Calculated properties

formula & system & method & remark & electron affinity [eV] \\
\hline
Pt4Tl2Bi3I3 & sheet & HSE06@PBE & doubtful & 3.60 \\
GeSb2Se2Te2 & sheet, +1.2% biaxial strain in its plane & HSEsol & doubtful & 4.04 \\
ordered Hf₀.₇₅Zr₀.₂₅Se₂ & 2D form, uniaxial ε = +3% along the shortest lattice translation & HSE03 & - & 4.92 \\
ZrSnS4 & sheet, +1% biaxial strain in its plane & HSE06@PBE & - & 6.02 \\
PtZrS₂Se₂ & 2D form, uniaxially strained in-plane by +0.75%, normal to a shortest lattice vector & HSE06@PBE & doubtful & 4.63 \\
InGaSe2 & sheet & DFT (r2SCAN) & doubtful & 4.22 \\
ordered Sn₀.₅Ge₀.₅Bi₂Te₄ & 2D form & HSE06@PBE & doubtful & 4.85 \\
GaAl₂In₃Se₄Te₂ & 2D form, uniaxial ε = +0.75% along the shortest lattice translation & DFT-PBEsol & - & 4.08 \\